Q: What does r²SCAN give for Sc3NbN4 (space group #221)?
A: The average volume per atom is 11.0 Å³ per atom.

Task: estimate the GFN1-xTB (tight binding) result for GeBi4Te7 (space group P-3m1) (+2% biaxial strain in the (0001) plane).
Answer: average volume per atom 29.2 Å³ per atom

Q: What does vdW-DF give for NbPF (space group #65) (-3.6% axial strain along [010] at fixed cross-section)?
A: The density of states within about 0.2 eV of the Fermi energy is 0.454 states/eV per atom.

Q: What does GGA-PBEsol give for ScInN2 (space group #166) (ε_biax = -3.6% in the (0001) plane)?
A: The average volume per atom is 11.2 Å³ per atom.

Q: What does GGA-PBEsol give for Sc3In3GaN7 (space group #160) (ε_biax = +1.5% in the (0001) plane)?
A: The relative change in the (0001) interplanar spacing is -0.750 %.

Q: What does PET-MAD-S 1.6+D3(BJ) (machine-learned potential) give for AlB5N5P (space group Cm)?
A: The frequency of the lowest Γ-point optical mode (negative values denote imaginary frequencies) is 38.98 1/cm.

Task: estimate the HSE03 result for InAl3N4 (space group Cm).
Answer: calculated direct band gap 3.276 eV

Task: estimate the rSCAN result for Ge2As2Te5 (space group P-3m1) (+1.6% biaxial strain in the (0001) plane) (remark: doubtful: the gap is so narrow that the bands may be inverted).
Answer: conduction-band effective mass 0.07 m₀

Task: estimate the DFT-LDA result for Sc3Y2Al3N8 (space group #8).
Answer: calculated bandgap 0.80 eV

Task: estimate the GGA-PBE result for Li2TaNbO6 (space group #146) (uniaxial [0001] strain of +3%) (remark: doubtful).
Answer: conduction-band effective mass 1.47 m₀

Q: What does PBE+rVV10L give for Cd2WMoO8 (space group #3) (uniaxial [001] strain of -1.2%)?
A: The average volume per atom is 12.8 Å³ per atom.

Q: What does SevenNet-0 (machine-learned potential) give for NiZnTi2O6 (space group #146) (uniaxial [1-100] strain of -1%)?
A: The strain energy Es is 0.567 meV atom⁻¹ and the σ_uniaxial (tensile > 0) is -1.744 GPa.

Task: estimate the PBE+U result for Ca4GdGe2Si (space group #140).
Answer: maximum local spin moment 7.000 μB

Q: What does GGA-PBE give for AlB2N3 (space group #36) (P = 8 GPa)?
A: The average volume per atom is 7.1 Å³ per atom.

Q: What does GGA-PBEsol give for LaLuV2O8 (space group #119) (remark: doubtful)?
A: The hole eff. mass (directional harmonic avg.) is 1.443 m₀.

Task: estimate the DFT-LDA result for Pd3Ni3GeSi2 (space group #6) (uniaxial [100] strain of -3%).
Answer: density of states within about 0.2 eV of the Fermi energy 0.251 states/eV per atom